First-principles data

a (20-1)-oriented Al4ZrO8 surface in C2/m was studied in DFT-r2SCAN, where its γ_surf equals 0.97 J/m².
a (112)-oriented tetragonal calcium disilicide surface was studied in DFT-r2SCAN, where its γ_surf equals 0.66 J/m².
a (001)-oriented CoNi3Si4 surface in Pm (spin polarization neglected) was studied in DFT-r2SCAN, where its γ_surf equals 2.04 J/m².
a (0001)-oriented Fe3Al2Ge surface in P63/mmc was studied in DFT-r2SCAN, where its γ_surf equals 1.81 J/m².
The (110) surface of B2 MnNi in Pm-3m was studied in DFT-r2SCAN, where its γ_surf equals 2.03 J/m².
a (11-20)-oriented barium magnesium tantalum oxide surface in P63/mmc was studied in DFT-r2SCAN (remark: may be polar), where its γ_surf equals 2.62 J/m².
Within DFT-r2SCAN, the (111) surface of Lu2MgSe4 in Fd-3m is found to have a γ_surf of 0.76 J/m².
Within r²SCAN+rVV10, a (001)-oriented Sr3AlSb3 surface in Cmce is found to have a γ_surf of 0.46 J/m².